Simulation summary

- Co2NiSn2S2 (space group C2/m), +2% uniaxial strain along [001]: PBEsol largest S–ligand distance in the first coordination shell 2.150 Å, mean strain normal to the load axis -0.522 %
- cubic PbZrO3, Pmmm prior to relaxation: LDA theoretical bandgap 2.31 eV
- cubic Ca3PCl3, sheared by +2.4% between the [110] and [001] axes: PBEsol total (electronic + ionic) dielectric constant 10.4
- MoIrGe2 (space group P21), -2.4% biaxial strain parallel to (001), zero out-of-plane strain: r2SCAN mean distance to the closest neighbouring atom 2.455 Å, shortest Mo–neighbor distance in the first coordination shell 2.473 Å, largest Mo–ligand distance in the first coordination shell 3.085 Å